Simulation summary

## roquesite (copper indium disulfide), (001) plane strained biaxially by +1.5%
DFT-r2SCAN results
lattice parameter a: 5.604 Å
c-axis lattice parameter: 10.91 Å
volumetric mass density: 4.700 g/cm³
nearest-neighbor distance averaged over all atoms: 2.364 Å
minimum distance from In to its nearest neighbors: 2.498 Å
longest In–X distance (X = first-shell neighbor): 2.498 Å
experimental value: unstrained CuInS2 (chalcopyrite, I-42d): density 4.75 g/cm³; unstrained CuInS2 (roquesite, I-42d): a = 5.51, c = 11.05 Å